Computed values

compound, symmetry, system, method, result
Sn2VO6B, "P21/c, no. 14", -, r2SCAN+rVV10, cell volume per atom 11.9 Å^3/atom
ordered Mg0.5Zn0.5Fe2O4, "R3m, no. 160", -, r2SCAN+U, E_form -1.90 eV per atom
ordered BeSnAs1.5P0.5, "C2, no. 5", -, r2SCAN+rVV10, calculated smallest valence-to-conduction band separation at the same k-point 1.15 eV
SnK2Te5, "I4/mcm, no. 140", (110) surface, r2SCAN, specific surface energy 0.20 J/m^2
Mn3CrNb12, "Fm-3, no. 202", -, r2SCAN, shear modulus 82 GPa; E 209 GPa
ordered LiGa0.75Al0.25Ge, "P-4m2, no. 115", -, r2SCAN, mass density 4.35 g/cm3; formation energy with respect to competing phases 0 meV atom⁻¹; cohesive energy 3.16 eV per atom
Cd3AsI3, "R3m, no. 160", (21-31) surface, r2SCAN, specific surface energy 0.18 J/m^2
Al2RuSi, "C2/m, no. 12", -, r2SCAN, magnetic moment per atom 0.00 μB/atom
Mn3Sc2Si, "C2, no. 5", (20-1) surface, r2SCAN, work function 3.29 eV
Sn2ScSbS6, "P1, no. 1", -, rev-vdW-DF2, magnetic moment per atom 0.00 μB/atom
Sr2TiGeO6, Fm-3m, -, HSE06, calculated bandgap energy 4.41 eV
GaMnB, "P2/c, no. 13", -, r2SCAN, cell volume per atom 11.7 Å^3/atom
FeCsSiO4, "Imm2, no. 44", -, r2SCAN, mass density 3.87 g/cm3; formation energy with respect to competing phases -35 meV atom⁻¹; cohesive energy 5.46 eV per atom
V2O5P, "C2/c, no. 15", -, PBE0, cell volume per atom 11.1 Å^3/atom
ScSrO2, "C2/c, no. 15", -, r2SCAN, E_form -3.15 eV per atom
ordered Mg0.5Zn0.5Te, "Pna21, no. 33", -, HSE06, magnetic moment per atom 0.00 μB/atom